According to DSH, Ba2HgO2Br2 in No. 12 (uniaxial [001] strain of +2.4%, laterally clamped) has a calculated bandgap of 6.2 eV.
At the HSE06 level, CsNa2Bi in No. 59 (-0.5% axial strain in the [010] direction) shows a calculated bandgap of 0.4 eV.
According to AM05, Ni2B in I4/mcm (at 3 GPa) has a calculated bandgap of 0.0 eV. As measured, Ni2B (I4/mcm) at ambient pressure has a band gap of 0 eV (metallic, no gap).
According to HSE06, La2MoWN6 in No. 6 has a calculated bandgap of 1.4 eV.
According to HSE12, Pt2RhZn in No. 25 has a calculated bandgap of 0.0 eV.
At the PBEsol level, IrBiTe in No. 198 shows a calculated bandgap of 0.5 eV.
At the LDA level, LaAuAs in P63/mmc (on the lattice of LaPdAs) shows a calculated bandgap of 0.0 eV.
At the HSE06 level, KMg4Sb3 in No. 166 shows a calculated bandgap of 1.2 eV.
According to HSE06, Ca2RhGaN in No. 123 has a calculated bandgap of 0.0 eV.
According to HSE06, Rb2Li2PtO4 in No. 12 has a calculated bandgap of 2.8 eV.
According to LDA, Ta5NbC4 in No. 83 (under an applied pressure of 1.5 GPa) has a calculated bandgap of 0.0 eV.
At the SOGGA level, CoWP2 in No. 194 shows a calculated bandgap of 0.0 eV.
At the HSE12 level, V2MoPd in No. 129 (using the V2MoAu cell parameters) shows a calculated bandgap of 0.0 eV.
At the HSE06 level, WPt2Ni2 in No. 12 shows a calculated bandgap of 0.0 eV.
At the HSE06 level, MgSc2HfN4 in No. 10 (+2% axial strain in the [100] direction) shows a calculated bandgap of 0.7 eV.
At the HSE06 level, Ga2AlP2As in I-4m2 (at 2 GPa) shows a calculated bandgap of 2.1 eV.